DFT results

Crystal, Symmetry, Case, Method, Result
KV4O8, C2/m, -, r2SCAN+U, mean electron effective mass 3.70 m_e
BeKSbSe3, No. 11, -, r2SCAN+rVV10, quadrupole coupling size (Be) 0.167 MHz; highest NQR line (Be) 0.083 MHz; field gradient Vzz (Sb) -14.5 ×10²¹ V/m²; field gradient's asymmetry (Sb) 0.23; quadrupole coupling size (Sb) 191 MHz; highest NQR line (Sb) 56.6 MHz
Ba2ZnB2O6, No. 166, -, DFT-r2SCAN, "electrons per atom (filled shells, Ba 5p) 5.9; band centre from the valence band top (filled shells, Ba 5p) -10.59 eV; electrons per atom (filled shells, Zn 3d) 10; band centre from the valence band top (filled shells, Zn 3d) -4.24 eV; electrons per atom (filled shells, B 2p) 1.1; band centre from the valence band top (filled shells, B 2p) -4.15 eV"
PdScBa, No. 129, -, DFT-r2SCAN, volume 33 Å³/atom
GaZnCuBa, No. 160, -, DFT-r2SCAN, plasma frequency 4.47 eV; rms Fermi velocity 5.78 ×10⁵ m/s; resistivity times mean free path 16.8 ×10⁻¹⁶ Ω m²; lowest plasma frequency 3.01 eV; highest plasma frequency 5.04 eV; resistivity times mean free path along best axis 14.5 ×10⁻¹⁶ Ω m²
MoCoB, Pnma, -, DFT-r2SCAN, plasma frequency 1.94 eV; rms Fermi velocity 2.50 ×10⁵ m/s; resistivity times mean free path 35.6 ×10⁻¹⁶ Ω m²; lowest plasma frequency 1.69 eV; highest plasma frequency 2.27 eV; resistivity times mean free path along best axis 26.3 ×10⁻¹⁶ Ω m²
Ir3FeLa2As4, No. 115, Ir-193 Mossbauer data, DFT-r2SCAN, mean isomer shift against Ir metal -0.19 mm/s
Ba6Ge2I3Cl, No. 12, -, r2SCAN+rVV10, "electrons per atom (filled shells, Ba 5p) 6.0; band centre from the Fermi level (filled shells, Ba 5p) -14.14 eV; electrons per atom (filled shells, Ge 4s) 1.7; band centre from the Fermi level (filled shells, Ge 4s) -6.75 eV; electrons per atom (filled shells, Ge 4p) 4.5; band centre from the Fermi level (filled shells, Ge 4p) -0.51 eV"
Pd2PrSi2, No. 139, -, DFT-r2SCAN, plasma frequency 5.52 eV; rms Fermi velocity 7.07 ×10⁵ m/s; resistivity times mean free path 11.7 ×10⁻¹⁶ Ω m²; lowest plasma frequency 4.78 eV; highest plasma frequency 6.76 eV; resistivity times mean free path along best axis 8.21 ×10⁻¹⁶ Ω m²
MgAl2O4 (magnesium aluminate), No. 160, -, r2SCAN+SOC, valence spin splitting 0.00 meV; conduction spin splitting 0.00 meV
VTiCrS4, No. 8, -, DFT-r2SCAN, electron mass (at 3° from c) 1.3 m_e; electron mass (along b) 2.2 m_e; electron mass (at 3° from the normal to the bc plane) 13 m_e
Al5S8, No. 216, -, DFT-r2SCAN, formation energy -1.1 eV/atom
Ru3YB2, No. 191, -, DFT-r2SCAN, interband ε2 (0.5 eV) 57; interband ε2 (0.75 eV) 46; interband ε2 (1 eV) 52; interband ε2 (1.25 eV) 46; interband ε2 (1.5 eV) 19; interband ε2 (2 eV) 14
Al6Ir5Fe, No. 65, -, DFT-r2SCAN, plasma frequency 5.01 eV; rms Fermi velocity 10.6 ×10⁵ m/s; resistivity times mean free path 21.2 ×10⁻¹⁶ Ω m²; lowest plasma frequency 4.94 eV; highest plasma frequency 5.06 eV; resistivity times mean free path along best axis 20.5 ×10⁻¹⁶ Ω m²
PdLiH2F8, No. 2, -, DFT-HSE06, calculated band gap 1.6 eV
SnCuIrNi, No. 216, -, DFT-r2SCAN, formation energy -0.1 eV/atom
AlNb2Ti6, No. 12, -, DFT-r2SCAN, reflectance (450 nm) 54 %; reflectance (550 nm) 55 %; reflectance (633 nm) 60 %; reflectance (650 nm) 61 %
AcCe2Na3S6, No. 12, -, r2SCAN+rVV10, mean electron effective mass 3.40 m_e
HfTaB3, Cmcm, -, DFT-r2SCAN, nearest neighbours (B–B) 1.82 Å; nearest neighbours (Ta–B) 2.41 Å; nearest neighbours (Hf–B) 2.48 Å
GaZnIrMn, No. 216, -, DFT-r2SCAN, states at the Fermi level 0.30 per eV per atom
C17H12N2O3, Cc, -, r2SCAN+rVV10, hole mass (along c) 6.6 m_e; hole mass (along b) 40 m_e
MoNb5Ta2, No. 139, -, DFT-r2SCAN, states at the Fermi level 1.21 per eV per atom
Hg2BaK2Se4, No. 12, -, r2SCAN+rVV10 shifted to the HSE06 gap, refractive index at 589 nm (at 30° from a) 2.54; refractive index at 589 nm (at 50° from c) 2.95; refractive index at 589 nm (along b) 3.03
YHIBr, No. 160, -, r2SCAN+rVV10, nearest neighbours (Y–H) 2.25 Å; nearest neighbours (Y–Br) 2.93 Å; nearest neighbours (H–I) 3.09 Å
La3CTe2, No. 15, -, r2SCAN+rVV10, states at Fermi level with spin-orbit coupling 0.43 per eV per atom
Sr5GeBi2, No. 62, -, r2SCAN+rVV10, field gradient Vzz (Ge) 7.54 ×10²¹ V/m²; field gradient's asymmetry (Ge) 0.75; quadrupole coupling size (Ge) 35.7 MHz; highest NQR line (Ge) 5.68 MHz; field gradient Vzz (Bi) 11.0 ×10²¹ V/m²; field gradient's asymmetry (Bi) 0.92
Nb3V8Sb, P3m1, -, DFT-r2SCAN, plasma frequency 2.39 eV; rms Fermi velocity 1.77 ×10⁵ m/s; resistivity times mean free path 16.9 ×10⁻¹⁶ Ω m²; lowest plasma frequency 1.40 eV; highest plasma frequency 2.76 eV; resistivity times mean free path along best axis 13.2 ×10⁻¹⁶ Ω m²
ordered In2.5Ga0.5Sn, No. 55, -, DFT-r2SCAN, states at the Fermi level per eV per atom of its element (In 5s) 0.13; states at the Fermi level per eV per atom of its element (In 5p) 0.29; states at the Fermi level per eV per atom of its element (Ga 4s) 0.12; states at the Fermi level per eV per atom of its element (Ga 4p) 0.28; states at the Fermi level per eV per atom of its element (Sn 5s) 0.088; states at the Fermi level per eV per atom of its element (Sn 5p) 0.46
RbFe3C4O12, No. 5, -, DFT-HSE06, sizes of the largest moments within atomic spheres (Fe) 4.05 μB
CaNiMnO9P2, No. 62, -, r2SCAN+U shifted to the HSE06 gap, refractive index at long wavelengths 1.88; electronic permittivity 3.53; refractive index at 589 nm 1.95; birefringence at long wavelengths 0.029; birefringence at 589 nm 0.017; onset of direct absorption at 1 per μm 2.91 eV
wurtzite aluminum nitride, -, -, DFT-r2SCAN, mean electron effective mass 0.32 m_e
CuTmB5O10, No. 72, -, r2SCAN shifted to the HSE06 gap, refractive index at long wavelengths 1.66; electronic permittivity 2.77; refractive index at 589 nm 1.68; birefringence at long wavelengths 0.109; birefringence at 589 nm 0.116; Abbe number 71